Computed values

PBE0-D3(BJ)//ωB97X-D3(BJ) run on electron-induced heterolytic cleavage SnClI2 → SnI2⁺ + Cl⁻ with isomerization of the cation in the gas phase (remark: not checked against measurements) finished: thermochemical reaction threshold ΔE(0 K) = 7.28 eV
r²SCAN+rVV10 run on La-doped wurtzite Ga0.75Sc0.25N with La on 4.17% of cation sites, stress-free, one quasi-random Ga34Sc12La2N48 cell, uniform polarization reversal through the layered hexagonal structure finished: mean anion displacement relative to the cations = 1.206 Å, path-averaged effective charge of an anion = -3.00 e
B2GP-PLYP-D3(BJ)//ωB97X-D3(BJ) run on gas-phase dissociative ionization e⁻ + PH2(NEt2) → PH2 + NEt2⁺ (rearranged) + 2 e⁻ (remark: not checked against measurements) finished: thermochemical reaction threshold ΔE(0 K) = 7.77 eV
LAK with a full core hole on r²SCAN geometries run on amorphous In-Ga-Zn oxide (In:Ga:Zn = 1:1:2), O atom (neighbours Ga at 1.85 Å (which has 4 O), Zn at 1.96 Å (4 O), Zn at 2.06 Å (4 O), In at 2.27 Å (6 O); 2.86 Å from the defect) at an O vacancy (charge +2; the missing O was bonded to 1 In, 1 Ga and 2 Zn; nearest metals Zn at 2.4 Å, In at 2.4 Å, Zn at 2.6 Å, Ga at 2.8 Å and Ga at 3.6 Å), 1 eV broadening, energy scale calibrated to ZnO's measured peak (remark: not checked against measurements; a learned potential made the glass; includes a lasting rearrangement of the glass) finished: cross section at the 1st of 4 maxima in the O K-edge NEXAFS spectrum = 0.74 Mb, σ_peak (O K-edge, 2nd of 4 peaks) = 0.88 Mb, photoabsorption cross-section σ at the 3rd of 4 O K-edge peaks = 0.85 Mb, O K-edge absorption cross section at the 4th of 4 peaks = 0.49 Mb
DFT (PBEsol) run on isolated Cu adatom on Rh(111) covered with 0.25 ML of C (remark: the same calculation in r2SCAN+rVV10 missed its lab check on metal adatoms; the added element's arrangement is assumed) finished: Ead, free-atom reference (negative for exothermic adsorption) = -3.586 eV
r²SCAN-D4/SMD//B3LYP-D4 with no outer waters run on aqueous conversion of H3P2O7⁻ (singlet, protonated at phosphoryl O ×3) to H3P2O7⁻ (singlet, closed by a hydrogen bond from an acidic OH to another of its oxygens, protonated at phosphoryl O ×3), ligand, in any protonation state: pyrophosphate (remark: not checked against measurements) finished: Gibbs energy change under standard-state conditions at 25 °C = -14.3 kJ mol⁻¹
r2SCAN meta-GGA run on a-InGaZnO4 (cooling rate 270 K/ps), O atom (bonded to 2 In and 1 Zn; to 3 In and 1 Zn without the defect; 3.87 Å from the defect) at interstitial H (charge -1; as a hydroxyl; nearest metals Ga at 2.5 Å, Ga at 2.6 Å, Zn at 2.6 Å, In at 2.7 Å and Ga at 2.8 Å) (remark: such values missed their lab check; a learned potential made the glass; it may ionize in a larger cell; metals trap two of the electrons, and in HSE06 such forms are almost never as stable as charge +1; includes a lasting rearrangement of the glass) finished: ¹⁷O quadrupolar coupling constant C_Q = 4.33 MHz, electric field gradient asymmetry parameter = 0.65
HSE06 on r²SCAN+rVV10 geometries run on freestanding (011)-oriented ZrO2 thin film 8 cation layers thick, cut from the ferroelectric orthorhombic Pca2_1 phase, polar axis c, with 1 × (O replaced by N on the positive face and O replaced by F on the negative face) per 38 Å² cell (remark: this method missed its lab check; the k-mesh can miss a band edge) finished: bulk-referenced ionization potential of the positively polarized surface = 7.13 eV, E_vac − E_VBM(bulk) at the negative polar surface = 7.12 eV
a collision-limit estimate on CCSD(T)//PBE0-D3(BJ) run on gas-phase reaction BiH2(NMe2) → BiH2 + NMe2 (remark: not checked against measurements) finished: log10 of the upper limit to the high-pressure-limit rate constant (s⁻¹) at 200 °C = -0.3, log10 of the upper limit to the high-pressure-limit rate constant (s⁻¹) at 300 °C = 2.9, log10 of the upper limit to the high-pressure-limit rate constant (s⁻¹) at 400 °C = 5.1
HSE06-D3(BJ)//r²SCAN+rVV10 run on dried amorphous SiO2, with strained, exposed Si and 1.4 free OH per nm², reaction Mo(CO)6 → Mo(CO)5* + CO, 1.45 nm² cell (remark: not checked against measurements; one patch of a glass that a learned potential made; the slab has a lower form) finished: energy change of reaction from isolated reactants to adsorbed products = 0.09 eV, net reaction energy with reactants and products at infinite separation = 0.43 eV, gaseous product desorption energy = 0.34 eV
ωB97M-V/SMD//B3LYP-D4 with 12 explicit outer waters run on aqueous [SiO(C6H4O2)(OH)2]²⁻, tetrahedral, singlet, ligand bound by 1 phenolic O; ligand, in any protonation state: catecholate finished: summed IAO partial charge of the outer waters = -0.53 e
one-shot HSE06 on r²SCAN+rVV10 orbitals and geometries run on unsupported 6-cation-layer Hf0.5Zr0.5O2 (110) slab cleaved from the tetragonal P42/nmc phase, indexed on a 3.6 × 3.6 × 5.2 Å cell, Hf and Zr in alternate planes, 1×2 cell, bare, held to its symmetry (remark: not checked against measurements; keeps its phase only while its symmetry is held) finished: specific surface energy (mean of both faces) = 1.69 J m-2, energy with respect to the bulk monoclinic (P21/c) phase = 587.6 meV per cation
transition-state theory on PBE0-D3(BJ) run on gas-phase reaction W(OMe)6 + H2O → W(OH)(OMe)5 + MeOH (remark: not checked against measurements; the barrier from the reactants' complex may be much higher) finished: log10 of the pseudo-first-order rate constant in s⁻¹ at 100 Pa of co-reactant and 200 °C = -5.9, log10 of the pseudo-first-order rate constant in s⁻¹ at 100 Pa of co-reactant and 300 °C = -4.7, log10 of the pseudo-first-order rate constant in s⁻¹ at 100 Pa of co-reactant and 400 °C = -3.7
r²SCAN+rVV10 run on a shorted capacitor of polar (Pca21) Hf0.5Zr0.5O2 (001) between IrAl(110) electrodes, 8 cation planes thick, ordered alloy, CsCl-type IrAl strained to fit the film, abrupt single-domain model, polarization counted from cubic fluorite, polarized from bottom to top, with one O vacancy in the outermost layer at the top interface, one per 79 Å², neutral cell, planes counted from the interface that the polarization points away from (remark: not checked against measurements) finished: change in band position relative to the Fermi level in cation plane 1 on introducing the defect = -0.03 eV, change in band position relative to the Fermi level in cation plane 2 on introducing the defect = -0.05 eV, change in band position relative to the Fermi level in cation plane 3 on introducing the defect = -0.07 eV, change in band position relative to the Fermi level in cation plane 4 on introducing the defect = -0.10 eV, change in band position relative to the Fermi level in cation plane 5 on introducing the defect = -0.12 eV, change in band position relative to the Fermi level in cation plane 6 on introducing the defect = -0.16 eV
ωB97X-D3(BJ) run on the product complex of the gas-phase protolysis Ni(CH2CHCH2)Cp + CH3OH → Ni(CH3O)Cp + CH3CHCH2, singlet finished: distance between the Ni and C atoms whose bond is broken in the reaction = 2.03 Å, Mayer bond order of the Ni–C bond broken in the reaction = 1.18, distance between the H and O atoms whose bond is broken in the reaction = 2.46 Å, Mayer bond order of the H–O bond broken in the reaction = 0.00, Ni-O bond distance (bond that forms during the reaction) = 1.82 Å, Mayer bond order of the Ni–O bond formed in the reaction = 0.80
HSE06 ΔSCF on r²SCAN+rVV10 geometries run on (0001) face of beta-Si3N4 bearing 6.0 NH2 and 6.0 NH species per square nanometre, Ga atom (in C2H7GaN; bonded to N and C, and to 2 N of the surface) of the adsorbed product of the step N-GaEt2* + NH3 → N-GaEt(NH2)* + C2H6 (earlier: GaEt3 binds at N-H and loses Et as C2H6), coverage 0.67 per nm² (remark: its lab check passed, but had no case like this; its calibration, in a metal, may not carry over; the product may have lower forms) finished: gallium 2p3/2 ionisation energy referred to the adsorbate-free surface's vacuum level after calibration against a single measured line = 1120.70 eV
r2SCAN meta-GGA run on H_i in a-In-Sn-Zn-O (In:Sn:Zn = 1:1:1), charge +1, as a hydroxyl whose O is bonded to Zn at 1.97 Å, Zn at 2.05 Å, In at 2.30 Å, with the next O 1.59 Å from H (remark: a learned potential made the glass; this method's wavenumbers just missed their lab check) finished: ν_O-H (harmonic) = 2964 cm^-1, length of the O–H bond = 1.001 Å, Bader charge of H = 0.61 e
r2SCAN meta-GGA run on cobalt aluminide [Pm-3m, #221], S bound to the Co vacancy, S next to 8 Al and 6 Co (remark: run without spin, though r2SCAN would give the crystal moments) finished: nearest S–Al separation = 2.51 Å, nearest S–Co separation = 2.86 Å, distance from S to the nearest ideal Co lattice site (vacant) = 0.00 Å
RPBE on rescaled r²SCAN geometries run on aluminum [Fm-3m, #225], self-supporting film (orientation (111), thickness 0.69 nm), 3 atomic layers, with 7.3 Cl atoms/nm² adsorbed in an ordered layer on the top face, 300 K, current along [1-21] (remark: not checked against measurements; partly reconstructed from the ideal cut; the adsorbed atoms are so close that they probably repel and overlap) finished: ballistic-limit G/W (chemical potential shift Δμ = -0.2 eV) = 12.2 G₀/nm, ballistic-limit G/W (chemical potential shift Δμ = -0.1 eV) = 12.6 G₀/nm, ballistic-limit G/W (chemical potential shift Δμ = +0.1 eV) = 13.6 G₀/nm, ballistic-limit G/W (chemical potential shift Δμ = +0.2 eV) = 13.6 G₀/nm
rev-vdW-DF2 run on bare α-Al2O3(0001), ordered monolayer of the carboxylic acid C5H10O2 (R-COOH → RCOO* + H*, R = butyl, H* on a surface anion), 3.41 molecules per nm², 2 per cell (remark: this kind of calculation missed its lab check; a surface atom has sunk, which raises the work function, and another form may be as low) finished: film thickness from the topmost atom of the uncoated substrate to the topmost atom of the monolayer, ignoring hydrogen = 5.5 Å
HSE06 ΔSCF on r²SCAN geometries run on amorphous oxide of In and Zn in the atomic ratio 1:1, Zn atom (neighbours O at 1.91, 1.93 and 2.04 Å; H at 1.70 Å; nearest metal Zn at 2.97 Å; 1.7 Å from the defect) at an O vacancy holding two H (charge +2; as one H on metal and a hydroxyl; the missing O was bonded to 3 In and 1 Zn; nearest metals Zn at 1.9 Å, In at 2.2 Å, In at 2.2 Å, In at 2.7 Å and Zn at 3.3 Å) (remark: not checked against measurements; a learned potential made the glass; the structure isn't a minimum in HSE06; without the cell's charged background, about 0.2 eV higher per unit of positive charge) finished: core-electron binding energy shift ΔCEBE of Zn 2p from the Zn mean in the defect-free film = 0.47 eV
r²SCAN-D4//PBE0-D3(BJ) run on gaseous Fe(dmamp)2, dmamp: 1-dimethylamino-2-methyl-2-propoxo (remark: a ground state's spin is unsure) finished: E(triplet) − E(quintet) = 5.2 kJ mol⁻¹, energy of the broken-symmetry singlet relative to the quintet = 41.1 kJ/mol
PBE0-D3(BJ) run on gaseous AlH3(PH3) finished: dipole moment = 4.09 D, E_HOMO = -7.83 eV, theoretical E_LUMO − E_HOMO = 7.13 eV, zero-point vibrational energy = 121.4 kJ mol⁻¹, S°(298 K) = 295 J/(mol K), harmonic IR peak position of the most intense band = 695 cm^-1
rev-vdW-DF2 run on CH3C(CH2)N adsorbed on the Si-terminated CoSi2(111) surface finished: nearest surface Si distance from adsorbate C = 1.96 Å, nearest surface Si distance from adsorbate N = 1.77 Å, nearest surface Co distance from adsorbate N = 1.94 Å, r_max(C–H), adsorbate-internal bonds = 1.11 Å, max. C-C bond length (adsorbate) = 1.50 Å, d(C–N) in the adsorbate = 1.29 Å